Simulation summary

At the RPBE//r2SCAN+rVV10 level, initially bare AlN(10-10), after adsorbing 6.5 F per nm² (0.93 nm² cell) (remark: a rebuilt layer, which a real surface needn't reach) shows a shift of the vacuum level from the unmodified surface, relative to the potential deep in the slab of 1.09 eV.